We ran r2SCAN+rVV10 on one yttrium atom on an unsupported 1H-phase WS2 monolayer with one sulfur vacancy on the upper side (where it lands from above) and found that its q_Bader(Y) is 1.58 e, its Hirshfeld spin population of Y, N↑ − N↓ is 0.24 μ_B, its N↑ − N↓ is 1 μ_B, its shortest yttrium–tungsten distance is 2.90 Å and its shortest yttrium–sulfur distance is 2.92 Å. We ran r2SCAN+rVV10 on one Y atom on free-standing graphene with a six-atom hole (one ring) whose 6 rim atoms each carry one H (where it lands) and found that its q_Bader(Y) is 1.16 e, its Hirshfeld spin population of Y, N↑ − N↓ is 0.90 μ_B, its N↑ − N↓ is 1 μ_B and its shortest yttrium–carbon distance is 2.45 Å. We ran r2SCAN meta-GGA on H_i-O_i in cubic yttria (Ia-3) (charge -1, atom: Y with 1 H at 2.12 Å and 7 O at 2.28 to 2.42 Å, 2.1 Å from the defect) and found that its ground-state Bader charge of Y is 2.20 e and its Bader charge difference Δq of Y (defective minus pristine crystal) is 0.00 e. When one Y atom on free-standing monolayer 1H-MoTe2 with two Te vacancies, one in each face and as close as they can be (where it lands) is calculated with r2SCAN+rVV10, the q_Bader(Y) is 1.52 e, the Hirshfeld spin population of Y, N↑ − N↓ is 0.05 μ_B, the N↑ − N↓ is 1 μ_B, the shortest yttrium–molybdenum distance is 2.83 Å and the shortest yttrium–tellurium distance is 3.22 Å.